{"compound": "MoTaSi(010) surface", "space_group": "Ima2", "system": "12.0-Å-thick slab", "method": "HSE06 hybrid DFT", "remark": "doubtful: it includes the strain energy of another functional's geometry", "surface formation energy [J m⁻²]": 3.2}
{"compound": "GaRhFeRu(110) surface", "space_group": "F-43m", "system": "6.3-Å-thick slab", "method": "HSE06 hybrid DFT", "remark": "doubtful: it includes the strain energy of another functional's geometry", "surface formation energy [J m⁻²]": 2.3}
{"compound": "Pt2RhMg3(10-10) surface", "space_group": "P-3m1", "system": "11.4-Å-thick slab", "method": "DFT (PBEsol)", "workfunction [eV]": 4.1}
{"compound": "HfCo6As4", "space_group": "P-6m2", "system": "Bi substituting for As (9-fold site), 1 in 12", "method": "DFT-LDA", "near-Fermi-level density of states (DOS, window half-width ≈ 0.4 eV) [states/eV per atom]": 0.759, "net spin magnetisation per cell [μ_B]": 0.010, "largest on-site spin moment [μ_B]": 0.002}
{"compound": "Ni3PtCo(11-20) surface", "space_group": "R3m", "system": "3.9-Å-thick slab", "method": "HSE06 hybrid DFT", "computed band gap [eV]": 0.0}
{"compound": "PdV(001) surface", "space_group": "P4/nmm", "system": "5.9-Å-thick slab", "method": "BEEF-vdW", "remark": "doubtful", "near-Fermi-level density of states (DOS, window half-width ≈ 0.2 eV) [states/eV per atom]": 1.551}
{"compound": "Ca4BiTe2I", "space_group": "I4/mmm", "system": "Sn substituting for Bi, 1 in 4", "method": "DD-RSH-CAM", "net spin magnetisation per cell [μ_B]": 1, "largest on-site spin moment [μ_B]": 0.294}
{"compound": "geikielite (MgTiO3)", "space_group": "R-3", "system": "(10-11) surface, 12.5 Å film", "method": "r2SCAN meta-GGA", "VBM depth below vacuum [eV]": 6.5}
{"compound": "InSeF", "space_group": "C2/m", "system": "two-dimensional structure, 1L nanosheet", "method": "BEEF-vdW", "remark": "doubtful: it includes the strain energy of another functional's geometry", "ΔEf [eV per atom]": -1.4}
{"compound": "M'-TaGdO4(010) surface", "system": "10.9-Å-thick slab", "method": "HISS", "largest on-site spin moment [μ_B]": 6.928}
{"compound": "SnSr2Sb2(100) surface", "space_group": "P4/mbm", "system": "4.1-Å-thick slab", "method": "DFT (PBEsol)", "workfunction [eV]": 3.7}
{"compound": "BiCuS2(11-20) surface", "space_group": "R-3m", "system": "4.2-Å-thick slab", "method": "HSE06 hybrid DFT", "surface formation energy [J m⁻²]": 0.1}
{"compound": "Ga3AlNAs3", "space_group": "Pmm2", "method": "rev-vdW-DF2", "computed energy gap between occupied and unoccupied states [eV]": 0.000}
{"compound": "CdPt10SbSi2", "space_group": "I4/mmm", "method": "rMS-RPBEl", "near-Fermi-level density of states (DOS, window half-width ≈ 0.4 eV) [states/eV per atom]": 0.316, "enthalpy of mixing ΔH_mix from the P4/mmm end members Pt5CdSi and Pt5SbSi [meV per atom]": -44.75}
{"compound": "GaAl3B8", "space_group": "Fmmm", "method": "HSE06 hybrid DFT", "near-Fermi-level density of states (DOS, window half-width ≈ 0.4 eV) [states/eV per atom]": 0.112}
{"compound": "HgMgTe2", "space_group": "I-42d", "method": "rVV10", "electron band mass [mₑ]": 0.07}